Simulation summary

Task: estimate the PET-OMat-S (machine-learned potential) result for ZnZr3C2 (P6_3/mmc).
Answer: bulk modulus 121 GPa

Q: What does HSE06 hybrid DFT give for aluminum(I) oxide (I4_1/amd)?
A: The calculated band gap is 0.0 eV.

Task: estimate the r2SCAN meta-GGA result for MnFe2Al (F-43m) (remark: not the ground state).
Answer: lattice constant a 5.857 Å, density 6.400 g/cm³ and mean distance to the nearest neighbour 2.536 Å

Q: What does r2SCAN meta-GGA give for ZrNi2In5 (I4/mmm)?
A: The volume is 19 Å³ per atom.

Q: What does MACE-MPA-0 (machine-learned potential) give for TaPt2Ni (I-4m2) (remark: without LO-TO splitting)?
A: The top optical phonon is 164 cm⁻¹.

Q: What does DFT-LDA give for CaInSbSe (R3m) (remark: doubtful: it includes the strain energy of another functional's geometry)?
A: The energy of formation is -0.8 eV per atom.

Task: estimate the HSE06+BSE result for C2H8FN4O4P (Cc).
Answer: binding energy of the lowest direct exciton 2.941 eV, energy of the lowest bright exciton 4.969 eV and refractive index at 589 nm with excitons 1.671

Task: estimate the DFT (PBEsol) result for Ti4AuAsO2 (P-6m2).
Answer: density of states within about 0.2 eV of the Fermi level 0.472 states/eV per atom

Task: estimate the DFT (PBEsol) result for NaAg2AlF6 (Fm-3m).
Answer: hole mass (harmonic mean over directions) 3.417 m_e

Q: What does PET-OMat-S (machine-learned potential) give for Ba6Zn2GaIn3 (Immm)?
A: The lowest optical phonon at the zone centre (negative if imaginary) is 20.31 cm⁻¹.

Task: estimate the PBEsol+DMFT result for RhPtAgAl (F-43m) (external pressure of 15 GPa).
Answer: largest lasting moment of a d shell in the paramagnet 0.095 μB, largest instantaneous moment of a d shell 1.155 μB and mass enhancement of the quasiparticles 1.097

Task: estimate the r2SCAN meta-GGA result for Ag2AlGaTe4 (I-4).
Answer: energy of formation -0.4 eV per atom